Simulation summary

r2SCAN predicts that LuNiCu$_{4}$ (F-43m, #216) has a theoretical density of 10.06 g/cc, a decomposition energy (negative if stable) of 63 meV atom⁻¹, an E$_{coh}$ of 4.25 eV/atom and a DOS at E$_{F}$ of 0.70 per eV per atom.
PBEsol predicts that SrCu$_{2}$O$_{4}$ (Ibam, #72) has a theoretical density of 4.84 g/cc.
PBEsol predicts that Nb$_{3}$Re (P4/mmm, #123) has a theoretical density of 11.60 g/cc.
r2SCAN predicts that BaAl$_{2}$F$_{8}$ (I-42m, #121) has a theoretical density of 3.72 g/cc and an E$_{coh}$ of 5.45 eV/atom.